{"compound": "tetragonal TcTiO4", "space_group": "No. 109", "method": "r2SCAN+U", "volume per atom [Å^3/atom]": 10.8}
{"compound": "Mn2Ni2SbAs", "space_group": "P-4m2", "method": "DFT (r2SCAN)", "volume per atom [Å^3/atom]": 15.9}
{"compound": "tetragonal Ca2SrH4Te", "space_group": "No. 99", "method": "DFT (r2SCAN)", "volume per atom [Å^3/atom]": 18.0}
{"compound": "trigonal FeCoCs3O5", "space_group": "No. 156", "method": "r2SCAN+rVV10", "volume per atom [Å^3/atom]": 23.7}
{"compound": "rhombohedral V2CO", "space_group": "No. 166", "method": "DFT (r2SCAN)", "volume per atom [Å^3/atom]": 9.3}
{"compound": "rhombohedral ScCrO3 (scandium chromite)", "space_group": "No. 161", "method": "r2SCAN+rVV10", "volume per atom [Å^3/atom]": 10.4}
{"compound": "NaTl2InSe4", "space_group": "I422", "method": "DFT (r2SCAN)", "volume per atom [Å^3/atom]": 27.3}
{"compound": "rhombohedral HoO(OH) (holmium oxyhydroxide)", "space_group": "No. 160", "method": "DFT (r2SCAN)", "volume per atom [Å^3/atom]": 12.6}
{"compound": "Rb2CrI4", "space_group": "Cmce", "method": "r2SCAN+rVV10", "volume per atom [Å^3/atom]": 41.3}
{"compound": "monoclinic MnV2O6 (manganese metavanadate)", "space_group": "No. 12", "method": "PBE+U", "volume per atom [Å^3/atom]": 14.2}
{"compound": "orthorhombic AgLaO2", "space_group": "No. 62", "method": "r2SCANh", "volume per atom [Å^3/atom]": 17.2}
{"compound": "cubic IrTcHf2", "space_group": "No. 225", "method": "DFT (r2SCAN)", "volume per atom [Å^3/atom]": 17.1}
{"compound": "La2InSe4Br", "space_group": "Pbam", "method": "DFT (r2SCAN)", "volume per atom [Å^3/atom]": 26.6}
{"compound": "orthorhombic Ga8Ni3Lu3", "space_group": "No. 71", "method": "DFT (r2SCAN)", "volume per atom [Å^3/atom]": 16.3}
{"compound": "trigonal Ce2AsO2", "space_group": "No. 164", "method": "DFT (r2SCAN)", "volume per atom [Å^3/atom]": 18.9}
{"compound": "KMnF2", "space_group": "Pmmm", "method": "r2SCAN+U", "volume per atom [Å^3/atom]": 17.0}
{"compound": "hexagonal Pt6LaB4", "space_group": "No. 191", "method": "DFT (LDA)", "volume per atom [Å^3/atom]": 15.0}
{"compound": "orthorhombic SnTlLiO4", "space_group": "No. 74", "method": "DFT (r2SCAN)", "volume per atom [Å^3/atom]": 13.6}
{"compound": "monoclinic Mo2Pa2O11", "space_group": "No. 12", "method": "DFT (r2SCAN)", "volume per atom [Å^3/atom]": 19.5}
{"compound": "CsNa3(N3)4", "space_group": "C2/m", "method": "DFT (r2SCAN)", "volume per atom [Å^3/atom]": 16.6}
{"compound": "rhombohedral MnBePr2O6", "space_group": "No. 148", "method": "DFT (r2SCAN)", "volume per atom [Å^3/atom]": 10.4}
{"compound": "tetragonal Hg2Au2Cs", "space_group": "No. 139", "method": "r2SCAN+rVV10", "volume per atom [Å^3/atom]": 27.9}
{"compound": "tetragonal GaNi2Mn2", "space_group": "No. 139", "method": "r2SCAN+rVV10", "volume per atom [Å^3/atom]": 12.3}
{"compound": "orthorhombic IrMnY", "space_group": "No. 74", "method": "DFT (r2SCAN)", "volume per atom [Å^3/atom]": 17.9}